Task: estimate the rev-vdW-DF2 result for the band of the bend of OH bonded to Si (the lower in wavenumber of 2 such; one mode per cell) at the reacting site after the step O-H* + SiMe2(NMe2)2 → O-SiMe2(NMe2)* + HNMe2 on α-cristobalite SiO2(101) with 4.9 single silanols per nm² (1.6 nm² cell) (remark: not checked against measurements; the product may have lower forms).
Answer: IR intensity per cell from the dynamic dipole normal to the surface 1.5 km/mol